Calculated properties

PBEsol ΔSCF on r²SCAN+rVV10 geometries run on hydroxylated (0001) slab of hexagonal La2O3 (OH coverage: 10.0 nm⁻²), surface O atom (bonded to H and 2 La; accepting an H bond from O; 0.1 Å below the adsorbate-free surface's top heavy atom) beside reacted SiH2I2 (split into H2ISi (on O) and I (on La)), coverage = 0.83/nm2 (remark: its lab check passed, but had no case like this; one of several forms of this termination; the surface is metastable, as it has a lower form; the substrate's O line converged slowly; other products may be lower; a little less sure, as it converged slowly) finished: O 1s chemical shift referenced to the substrate's own O 1s line = 2.14 eV
HSE06 ΔSCF on r²SCAN+rVV10 geometries run on bare InP(110), O atom (in CH3O; bonded to C, and to In of the surface) of the adsorbed product of the step MeOH → OMe* + H* (MeOH dissociates at a bond to H), coverage 0.68 per nm² (remark: not checked against measurements; the product may have lower forms) finished: chemical shift ΔEb of the O 1s binding energy relative to O bound to H and C in gaseous methyl alcohol = -4.65 eV
r²SCAN ΔSCF on HSE06 geometries run on bilayer of a-Al2O3 on top of a-InGaZnO4, O atom (bonded to 2 Ga at 1.78 to 1.95 Å and 1 Al at 1.94 Å; 3.9 Å from the defect's centre; 0.8 Å into the amorphous InGaZnO4 from the interface) at an O vacancy with added 2 H (charge +2; 1.7 Å into the amorphous InGaZnO4 from the interface) in a stack (remark: atoms' shifts narrowly missed their lab check; one small model of the interface) finished: O 1s core-level shift relative to the same atom in the defect-free structure = 0.96 eV
r²SCAN ΔSCF on HSE06 geometries run on Al2O3/GaN(0001) interface, O atom (bonded to 3 Al at 1.75 to 1.82 Å; 2.6 Å from the defect's centre; 3.3 Å into the amorphous Al2O3 from the interface at the N face (000-1) of GaN) at interstitial H (charge -1; 3.2 Å into the amorphous Al2O3 from the interface at the N face (000-1) of GaN) in a stack (remark: atoms' shifts narrowly missed their lab check; one small model of the interface; the glass has partly ordered; includes a wider rearrangement of the stack) finished: O 1s BE shift (reference: mean peak position inside the amorphous Al2O3, defect absent) = -0.99 eV
PBEsol ΔSCF on HSE06 geometries run on amorphous SiO2 on amorphous InGaZnO4, added O atom (bonded to 3 In at 2.08 to 2.20 Å and 1 Zn at 2.09 Å; 3.6 Å into the amorphous InGaZnO4 from the interface) at interstitial O (charge -2; 3.6 Å into the amorphous InGaZnO4 from the interface) in a stack (remark: atoms' shifts narrowly missed their lab check; one small model of the interface; includes a wider rearrangement of the stack) finished: O 1s BE shift (reference: mean peak position inside the amorphous InGaZnO4, defect absent) = -1.41 eV, ΔE_init(O 1s) relative to the mean binding energy inside defect-free a-InGaZnO4 = -1.35 eV, core-hole relaxation contribution to the O 1s chemical shift vs. the defect-free a-InGaZnO4 interior average = -0.06 eV
PBEsol ΔSCF on r²SCAN+rVV10 geometries run on am-InGaZnO4 with a surface OH concentration of 6.9 per nm², O atom (in C2H7O3Sn; bonded to C and Sn, and to Zn of the surface; accepting an H bond from O) of the adsorbed product of the step O-Sn(OMe)3* + H2O → O-Sn(OH)(OMe)2* + MeOH (earlier: Sn(OMe)4 monomer binds at O-H and loses OMe as MeOH), coverage = 0.86/nm2 (remark: not checked against measurements; one small patch, and a learned potential made the glass; the surface is metastable, as it has a lower form; the product may have lower forms) finished: core-level O 1s binding-energy shift (relative to O bonded to C and Sn in gaseous Sn(OMe)4) = -0.83 eV
HSE06 ΔSCF run on SiO2/GaN(1-100) interface, O atom (bonded to 2 Si at 1.62 Å with an angle of 142°; 4.8 Å from the defect's centre; 4.1 Å into the amorphous SiO2 from the interface) at an O vacancy (charge 0; 5.5 Å into the amorphous SiO2 from the interface) in a stack (remark: atoms' shifts narrowly missed their lab check; one small model of the interface) finished: O 1s core-level shift relative to the same atom in the defect-free structure = -0.03 eV
r²SCAN ΔSCF run on amorphous In-Ga-Zn-O (In:Ga:Zn = 3:1:1), hydroxyl's O at an O vacancy holding two H (charge +2) (remark: a learned potential made the glass; without the cell's charged background, about 0.2 eV higher per unit of positive charge; some sites include a lasting rearrangement of the glass) finished: O 1s ⟨ΔEb⟩ over 8 sites (zero at the mean O binding energy of the film without defects) = 1.46 eV, O 1s binding energy minus its mean over O atoms in the defect-free film, lowest of 8 sites = 0.53 eV, Eb(O 1s, highest of 8 sites) − Eb(O 1s, defect-free film mean) = 1.99 eV
r²SCAN ΔSCF run on Mo(110)/monoclinic HfO2(010)/Mo(110) with an excess of 5.6 O atoms nm⁻², O atom (bonded to 2 Hf at 2.08 Å and 2 Mo at 2.27 to 2.41 Å; 2.4 Å from the defect's centre; 1.9 Å into the monoclinic HfO2(010) from the electrode's outer plane) at an O vacancy (4.3 Å into the monoclinic HfO2(010) from the electrode's outer plane) in a stack (remark: atoms' shifts narrowly missed their lab check; one small model of the interface; a lower structure may be missing; the shift's zero is unsure by a few tenths of an eV) finished: O 1s CLS vs. the average BE 3–5.5 Å from the metal in defect-free m-HfO2(010) = -0.25 eV
HSE06 ΔSCF on r²SCAN+rVV10 geometries run on amorphous Si2N2O with 1.7 NH2, 3.4 OH and 3.4 NH per nm², O atom (in HO2; bonded to O, and to Si of the surface) of the adsorbed product of the step NH2* + H2O2 → OOH* + NH3, coverage 0.85 per nm² (remark: not checked against measurements; one small patch, and a learned potential made the glass; the surface is metastable, as it has a lower form; the product may have lower forms; less sure, as electrons probably drifted into a level that the hole pulls down) finished: ΔEB(O 1s) relative to gas-phase H2O2 (O bonded to H and O) = -2.52 eV
LAK ΔSCF on r²SCAN geometries run on amorphous Ga-Zn oxide (Ga:Zn = 1:5), O atom (neighbours Ga at 1.87 Å (which has 4 O), Zn at 1.89 Å (3 O), Zn at 1.99 Å (4 O), Zn at 2.37 Å (4 O); 2.66 Å from the defect) at an O vacancy (charge +2; the missing O was bonded to 1 Ga and 2 Zn; nearest metals Zn at 2.2 Å, Zn at 2.3 Å, Ga at 2.7 Å, Ga at 3.1 Å and Zn at 3.3 Å) (remark: not checked against measurements; a learned potential made the glass; includes a lasting rearrangement of the glass; without the cell's charged background, about 0.2 eV higher per unit of positive charge) finished: core-electron binding energy shift ΔCEBE of O 1s from the O mean in the defect-free film = 0.59 eV
RPBE ΔSCF on r²SCAN+rVV10 geometries run on clean Co(0001), O atom (in C11H10Co2O5; bonded to C; O-C 1.14 Å) of the adsorbed product of the step CCTBA → CO* + C11H10Co2O5* (CCTBA dissociates at its Co-C bond), coverage = 1.19/nm2 (remark: not checked against measurements; the product may have lower forms; a charge-transfer final state, so the main line may lie higher) finished: ΔEB(O 1s) + Φ(adsorbate-free surface), relative to gaseous Co2(CO)6(HC≡CtBu), O bonded to C = -1.97 eV
HSE06 ΔSCF on r²SCAN+rVV10 geometries run on cubic (zinc-blende) ZnS(110) with a 1:1 H2S:top-layer Zn ratio, one third of the H2S split to SH + H, O atom (in HO2; bonded to O, and to S of the surface) of reacted O3 (split into HO2 (with H from the slab, on S) and HOS (with SH from the slab, on Zn)), coverage = 0.82/nm2 (remark: not checked against measurements; the surface is metastable, as it has a lower form; other products may be lower; less sure, as electrons probably drifted into a level that the hole pulls down) finished: chemical shift ΔEb of the oxygen 1s binding energy relative to oxygen bonded to oxygen in O3 vapour = -2.18 eV
LAK ΔSCF on r²SCAN geometries run on amorphous In-Ga-Zn-O (In:Ga:Zn = 5:1:3), O atom (neighbours Ga at 1.88 Å (which has 4 O), Zn at 2.06 Å (4 O), Zn at 2.12 Å (5 O), In at 2.25 Å (6 O)), sample 6, generated by quenching, no defect introduced (remark: not checked against measurements; a learned potential made the glass) finished: core-electron binding energy shift ΔCEBE of O 1s from the O mean in the defect-free film = 0.34 eV
HSE06 ΔSCF on r²SCAN+rVV10 geometries run on hydroxyl-covered monoclinic ZrO2(-111) with a bridging OH density of 4.5 × 10¹⁴ cm⁻², O atom (bonded to C and Si) of intact adsorbed Si(OEt)4, coverage = 0.75/nm2 (remark: not checked against measurements; a bond of the surface opens) finished: O 1s XPS chemical shift with respect to gaseous tetraethyl orthosilicate (O bonded to C and Si) = -0.76 eV
r²SCAN ΔSCF run on amorphous In-Zn oxide (In:Zn = 1:2), O atom (neighbours Zn at 1.93 Å (which has 3 O), Zn at 1.96 Å (4 O), Zn at 1.98 Å (4 O), In at 2.25 Å (6 O); 2.52 Å from the defect) at interstitial H (charge -1; as H on metal; nearest metals Zn at 1.9 Å, In at 1.9 Å, Zn at 1.9 Å, Zn at 3.2 Å and Zn at 3.2 Å) (remark: not checked against measurements; a learned potential made the glass; usually not the lowest form at this charge; includes a lasting rearrangement of the glass; without the cell's charged background, about 0.2 eV higher per unit of positive charge) finished: core-electron binding energy shift ΔCEBE of O 1s from the O mean in the defect-free film = -0.05 eV
PBEsol ΔSCF on HSE06 geometries run on SiO2 on Si0.75Ge0.25(001) strained to Si, O atom (bonded to 2 Si at 1.62 Å with an angle of 148°; 2.4 Å from the defect's centre; 5.5 Å into the amorphous SiO2 from the other interface) at an O vacancy (charge 0; 4.5 Å into the amorphous SiO2 from the interface) in a stack (remark: atoms' shifts narrowly missed their lab check; one small model of the interface; the alloy is an ordered stand-in) finished: O 1s BE shift (reference: mean peak position inside the amorphous SiO2, defect absent) = -0.20 eV, ΔE_init(O 1s) relative to the mean binding energy inside defect-free a-SiO2 = -0.01 eV, core-hole relaxation contribution to the O 1s chemical shift vs. the defect-free a-SiO2 interior average = -0.19 eV
PBEsol ΔSCF on r²SCAN+rVV10 geometries run on clean Ta(110), O atom (bonded to H and C, and to 2 Ta of the surface) of intact adsorbed iPrOH, coverage = 0.81/nm2 (remark: not checked against measurements; at best metastable, as a reacted form is lower) finished: core-level O 1s binding-energy shift (relative to O bonded to H and C in gaseous iPrOH, after adding the adsorbate-free surface's work function) = 0.03 eV
PBEsol ΔSCF on HSE06 geometries run on amorphous HfO2 on amorphous Al2O3, O atom (bonded to 3 Al at 1.75 to 1.93 Å; 1.2 Å from the defect's centre; 3.1 Å into the amorphous Al2O3 from the interface) at an O vacancy (charge +2; 3.1 Å into the amorphous Al2O3 from the interface) in a stack (remark: atoms' shifts narrowly missed their lab check; one small model of the interface; atoms move off their sites; the defect has rebonded away from its first site) finished: O 1s BE shift (reference: mean peak position inside the amorphous Al2O3, defect absent) = 1.04 eV, ΔE_init(O 1s) relative to the mean binding energy inside defect-free a-Al2O3 = 1.01 eV, core-hole relaxation contribution to the O 1s chemical shift vs. the defect-free a-Al2O3 interior average = 0.03 eV
PBEsol ΔSCF on r²SCAN geometries run on amorphous SiO2 capacitor with TiN(001) electrodes and 1.7 excess O atoms per nm², O atom (bonded to 1 Si at 1.59 Å and 1 Ti at 1.88 Å with an angle of 148°; 3.2 Å from the defect's centre; 2.1 Å into the amorphous SiO2 from the electrode's outer plane) at O on N's site (in the electrode's outer plane) in a stack (remark: atoms' shifts narrowly missed their lab check; one small model of the interface) finished: O 1s core-level shift relative to the same atom in the defect-free structure = 0.07 eV, initial-state component of the O 1s CLS vs. the same atom in the defect-free cell = 0.06 eV, final-state relaxation contribution to the O 1s BE shift vs. the same atom with no defect = 0.01 eV
HSE06 ΔSCF on r²SCAN geometries run on amorphous In-Zn oxide (In:Zn = 5:1), O atom (neighbours In at 2.17 Å (which has 4 O), In at 2.18 Å (5 O), In at 2.19 Å (6 O), In at 2.33 Å (6 O); 3.61 Å from the defect) at an O vacancy holding two H (charge 0; as two H on metals; the missing O was bonded to 2 In and 1 Zn; nearest metals Zn at 1.9 Å, In at 2.2 Å, In at 2.4 Å, Zn at 3.2 Å and In at 3.4 Å) (remark: not checked against measurements; a learned potential made the glass; the structure isn't a minimum in HSE06) finished: core-electron binding energy shift ΔCEBE of O 1s from the O mean in the defect-free film = 0.11 eV
r²SCAN ΔSCF run on amorphous In-Ga-Zn-O (In:Ga:Zn = 1:4:1), O atom (of a hydroxyl; neighbours Ga at 1.91 Å (which has 5 O), Ga at 1.95 Å (5 O); H at 0.980 Å; 0.98 Å from the defect) at interstitial H (charge -1; as a hydroxyl; nearest metals Ga at 2.4 Å, Ga at 2.6 Å, Zn at 2.7 Å, Ga at 2.8 Å and In at 3.0 Å) (remark: a learned potential made the glass; it may ionize in a larger cell; metals trap two of the electrons, and in HSE06 such forms are almost never as stable as charge +1; without the cell's charged background, about 0.2 eV higher per unit of positive charge) finished: core-electron binding energy shift ΔCEBE of O 1s from the O mean in the defect-free film = 1.69 eV
HSE06 ΔSCF on r²SCAN+rVV10 geometries run on pristine (101) facet of anatase TiO2, O atom (bonded to H and C, and to Ti of the surface) of intact adsorbed EtOH, coverage = 0.86/nm2 (remark: not checked against measurements) finished: O 1s XPS binding-energy shift relative to O bonded to H and C in gaseous ethanol = 0.16 eV